WSe2 in the monolayer limit, one impact of a neutral 50 eV Ar atom, θ = 0°, impact parameters 1.12 Å to the topmost Se and 1.16 Å to W 1.7 Å below the top, T = 0 K, depth z positive into the slab from the highest host atom, z < 0 above it | r2SCAN molecular dynamics (remark: one trajectory, not a mean) | substrate kinetic energy E_k at 344.2 fs 10.06 eV | substrate kinetic energy E_k at 512.2 fs 9.46 eV
O_i defect in amorphous Ga-Zn oxide, cation ratio Ga:Zn = 1:2, where the defect of charge 0 is a peroxide species, first O coordinated to Ga at 1.86 Å and Zn at 2.09 Å, second to Zn at 1.91 and 2.12 Å, E_F at the bottom of the conduction band, with respect to 1/2 O2 | HISS (remark: a learned potential made the glass; not checked against measurements, and a related check on crystals missed; one site in one model) | defect formation energy, q = 0 1.19 eV | defect formation energy, q = -2 -2.21 eV
alpha-Al2O3 in R-3c, Mo on Al's site, net spin 1 μB at charge -2 and 0 μB at charge -3 | r2SCAN (remark: one charge would lose its carrier to a band; such energies were too low in their lab check) | optical ionization energy (vertical) for electron detrapping from charge -3 1.07 eV | photon energy of vertical emission on hole capture at charge -3, if radiative 6.08 eV
fluorinated monoclinic HfO2(-111), with 18.3 F per nm², C atom (bonded to 3 H and C; one of 2 alike) of intact adsorbed acetone, coverage 0.76 per nm² | HSE06 ΔSCF on r2SCAN+rVV10 geometries (remark: not checked against measurements; the surface is metastable, as it has a lower form; a bond of the surface opens) | C 1s CLS referenced to C bonded to 3 H and C in the free acetone molecule 0.54 eV
near-interface V_Ga at HfO2/GaN(0001), 4.2-Å depth in GaN relative to interface 2, (000-1) (N-polar) GaN face adjoining HfO2, bonded to 4 N atoms | TASK (remark: one site in one model; shallow levels aren't counted; the defect moves or rebonds away from this site; includes a wider rearrangement of the stack) | preferred charge state in the p-type limit (Fermi level at the GaN VBM) 3 e | equilibrium charge state with E_F at the conduction band edge of GaN -3 e
gas-phase ligand exchange NiCl2 + Si(CH3)3(N(CH3)2) → Ni(N(CH3)2)Cl + SiCl(CH3)3 | transition-state theory with Eckart tunneling on PBE0-D3(BJ)//ωB97X-D3(BJ) (remark: not checked against measurements; the pair may be trapped as a complex) | log10 of the bimolecular rate constant in cm³/(molecule·s) at 100 °C (high-pressure limit) -18.7 | log10 of the bimolecular rate constant in cm³/(molecule·s) at 200 °C (high-pressure limit) -17.9 | log10 of the bimolecular rate constant in cm³/(molecule·s) at 300 °C (high-pressure limit) -17.4 | log10 of the bimolecular rate constant in cm³/(molecule·s) at 400 °C (high-pressure limit) -17.0
amorphous ternary oxide containing indium and zinc in a mole ratio of 5 to 1, In atom (bonded to 6 O; 3.09 Å from the defect) at interstitial H (charge -1; as a hydroxyl; nearest metals Zn at 2.5 Å, In at 2.6 Å, In at 2.6 Å, In at 2.7 Å and In at 3.1 Å) | HSE06 on r2SCAN geometries (remark: such values missed their lab check, which had only other elements; a learned potential made the glass; it may ionize in a larger cell; metals trap two of the electrons, and in HSE06 such forms are almost never as stable as charge +1; includes a lasting rearrangement of the glass) | ¹¹⁵In NMR quadrupolar coupling parameter C_Q -301 MHz
O vacancy near an interface of the ZrO2/SiO2/Si(001) stack, d = 0.1 Å into a-SiO2 from the second SiO2–ZrO2 interface (#3), 3 Zr nearest neighbours | HSE06 (remark: one site in one model; this method missed its lab check) | +1/0 CTL with respect to the VBM of Si 0.43 eV | (+1/0) charge transition level below the CBM of Si 0.70 eV | thermodynamic charge-state transition energy (+1/0) measured from the valence band top of amorphous ZrO2 3.73 eV | separation between the amorphous ZrO2 conduction-band edge and the +1/0 trap level, E_C − E_t 1.34 eV | thermodynamic charge-state transition energy (+1/0) measured from the valence band top of amorphous SiO2 4.28 eV | separation between the amorphous SiO2 conduction-band edge and the +1/0 trap level, E_C − E_t 3.20 eV
amorphous In-Zn oxide (In:Zn = 1:3), Zn atom (with a share of the trapped electrons; neighbours O at 2.01, 2.02 and 2.05 Å; nearest metal In at 2.70 Å; 1.18 Å from the defect) at an O vacancy (charge 0; the missing O was bonded to 2 In and 1 Zn; nearest metals Zn at 1.2 Å, In at 1.9 Å, In at 2.1 Å, Zn at 3.2 Å and Zn at 3.4 Å) | r2SCAN ΔSCF (remark: not checked against measurements; a learned potential made the glass) | Zn 2p XPS binding energy shift vs. the mean over Zn atoms in the defect-free film 0.54 eV
ZrO2(-111) (monoclinic, clean surface), band of the antisymmetric C-H stretch of CH3 bonded to N (the lower in wavenumber of 2 such; one mode per cell) at the reacting site after the step SiMe3(NMe2) → SiMe3* + NMe2*, slab model with a cell area of 1.3 nm² | r2SCAN+rVV10 (remark: such values missed their lab check in r2SCAN+rVV10; the product may have lower forms) | harmonic vibrational frequency 2994 cm⁻¹ | anharmonic wavenumber estimated from a Morse potential 2869 cm⁻¹ | harmonic wavenumber ν̃ of the deuterated analogue (D instead of H) 2216 cm⁻¹
wurtzite aluminum nitride, nitrogen–aluminum divacancy (VN–VAl), total magnetic moment 1 μB for q = +1 and 0 μB for q = 0, metastable configuration at q = 0 | r2SCAN (remark: this method missed its lab check) | charge-state transition level (+1/0) referenced to the VBM 1.24 eV | charge-state transition level (+1/0) under the CBM 3.67 eV
elementary step CHCC* → CH* + C2* on Ti5Si3(0001) with mixed Si/Ti termination | optB88-vdW//rev-vdW-DF2 (remark: not checked against measurements; the program warned about an electronic state; an adsorbed atom has sunk below the surface) | energy change of the surface reaction, each species adsorbed on its own -1.55 eV